Simulation summary

## HfTi₇Si₈ (space group Pm, #6)
r2SCAN+SOC results
DOS near EF (about ±0.4 eV): 0.362 states/eV per atom